When O on Se's site next to a vacancy of Se in 2H-WSe2 in P63/mmc (2H polytype, at the measured lattice, charge 0, atom: W with 1 O at 2.05 Å and 4 Se at 2.53 to 2.54 Å, 2.1 Å from the defect) is calculated with PBEsol ΔSCF on r2SCAN geometries (remark: such values missed their lab check, which had only other elements), the change in tungsten 4f binding energy from its perfect-crystal value is 0.20 eV.
When N on S's site next to N on S's site in 2H-WS2 in P63/mmc (2H polytype, at the measured lattice, charge 0, atom: W with 2 N at 2.01 Å and 4 S at 2.42 to 2.45 Å, 2.0 Å from the defect) is calculated with r2SCAN ΔSCF (remark: such values missed their lab check, which had only other elements), the change in tungsten 4f binding energy from its perfect-crystal value is 0.11 eV, the initial-state component of the tungsten 4f XPS chemical shift, referenced to the defect-free host is 0.12 eV and the final-state contribution to the W 4f core-level shift relative to the perfect crystal is -0.01 eV.